RuCu3 (Cmmm) by DFT-r2SCAN → volume 12.2 A^3/atom